Within PBEsol on HSE06 geometries, Hᵢ–Cᵢ in 4H-SiC (4H polytype, charge 0, spin 1/2, about Cs symmetry, nucleus: C with 4 Si at 1.85 to 1.91 Å, 2.75 Å from the atom with the most spin, mean of 2 alike) is found to have a ¹³C Fermi contact term a of 30.2 MHz, an anisotropic ¹³C HFC A_aniso (A∥ = A_iso + 2A_aniso) of 3.02 MHz and an integrated spin magnetization in the atom's Voronoi volume of 0.032 electrons.